DFT results

substrate-free HfO$_2$ film with a thickness of 6 cation layers, cut parallel to the (100) plane of the polar Pca21 crystal, polar axis c, 1×2 cell, bare, doped with 1 Al for Hf and 1 F for O per 51 Å² cell, dopants in the middle layers | r²SCAN+rVV10 (remark: not checked against measurements; the doped film is only metastable; includes a rearrangement of a face) | solution energy (taking up corundum and HF and giving off monoclinic HfO2 and H2O): -0.126 eV per Al | magnitude of the change on doping in the vacuum-level step: 0.16 eV
vacuum-separated ZrO$_2$ ($\bar{1}$11) slab containing 6 cation layers and constructed from the monoclinic structure (space group P21/c), with 2 H2O taken up on each face, doped with 1 Al for Zr and 1 interstitial H per 44 Å² cell, dopants in the outermost cation layer | PBEsol on r²SCAN+rVV10 geometries (remark: not checked against measurements) | solution energy (taking up corundum and H2O and giving off monoclinic ZrO2): 0.096 eV per Al